DFT results

We ran r2SCAN ΔSCF on a hydroxyl's O at an O vacancy holding two H (charge +2) in a-In–Ga–Zn–O with cation ratio In:Ga:Zn = 4:1:1 (remark: a learned potential made the glass; some sites aren't minima in HSE06; some sites include a lasting rearrangement of the glass) and found that its O 1s binding energy shift scatter (1σ, 7 sites) is 0.33 eV.
We ran harmonic transition-state theory on RPBE//rev-vdW-DF2 on Al(N(CH3)2)2Cl* → Al(N(CH3)2)Cl* + N(CH3)2* on the Al-terminated NiAl(100) surface and found that its base-10 logarithm of the forward reaction rate constant in s⁻¹ at 200 °C is 6.2, its base-10 logarithm of the forward reaction rate constant in s⁻¹ at 300 °C is 7.5, its base-10 logarithm of the forward reaction rate constant in s⁻¹ at 400 °C is 8.4, its log10(k_rev/s⁻¹) at 300 °C, per site at unit coverages is 5.0 and its log10 of the reaction probability per gas-surface collision at 300 °C is 0.0.
When a F_i-Ca_Hf pair in m-HfO2 (μ_tot(q = -2) = 1 μB, μ_tot(q = -3) = 0 μB, q = -2 in a metastable atomic configuration) is calculated with HSE06 (remark: one charge is never the lowest (negative U); from an extrapolated curve; such values missed their lab check), the reorganization energy in charge state -2, from the optimized geometry of charge state -3 is 1.47 eV and the Huang–Rhys factor S for relaxation in charge state -2 from the geometry of charge state -3 is 43.
When a free-standing 0.94 nm thick (112) film of Al3Hf (space group I4/mmm) (D022 structure, 4 atomic layers, 300 K, current along [1-10]) is calculated with PBEsol on rescaled r2SCAN geometries (remark: not checked against measurements), the Sharvin conductance per unit width with EF shifted by -0.2 eV is 4.59 G₀/nm, the Sharvin conductance per unit width with EF shifted by -0.1 eV is 4.99 G₀/nm, the Sharvin conductance per unit width with EF shifted by +0.1 eV is 4.41 G₀/nm and the Sharvin conductance per unit width with EF shifted by +0.2 eV is 4.51 G₀/nm.
When a B atom (bonded to 3 F, and to N of the surface) of intact adsorbed BF3 on TiN(111), with a full layer of NH in the places of the next N (coverage 1.08 per nm²) is calculated with RPBE ΔSCF on r2SCAN+rVV10 geometries (remark: its lab check passed, but had no case like this; an idealized termination), the binding energy of the B 1s photoemission line (zero at the Fermi level, calibrated using one measured line) is 193.30 eV.
We ran PBEsol + Landauer transport on Co at the Σ5 (001) twist grain boundary in fcc Cu (substituting for Cu, 3.13 solute atoms per nm²) (remark: the same calculation in r2SCAN missed its lab check on pure metals' clean boundaries; the functionals differ widely on the added resistance; what a magnetic solute adds depends strongly on the functional; may not be converged) and found that its change in specific resistance relative to the clean grain boundary is 0.21 fΩ m², its specific resistance is 0.370 fΩ m², its average electron reflection coefficient is 29.1 % and its Landauer conductance per unit area is 0.7870 ×10¹⁵ S/m².
We ran r2SCAN+rVV10 on lone rhenium atom on a free-standing one-layer 1H-MoSe2 membrane with one missing Se atom in the top face (remark: not checked against measurements; the top is a crossing of two electronic states; from below, a trap on the path costs more to leave; assumes that the spin changes freely) and found that its out-of-plane diffusion barrier across the sheet from the top side, from the landing site is 3.72 eV and its Ea for penetration of the sheet from below, from the landing site is 0.20 eV.
We ran r2SCAN on Au on Ga's site in zinc-blende GaAs (space group F-43m) (net spin 1 μB at charge -1 and 0 μB at charge -2) (remark: from an extrapolated curve; such barriers missed their lab check, and real ones can be far lower) and found that its classical hole trapping barrier from configuration-coordinate potential energy curves, defect charge -2 before capture is 0.77 eV.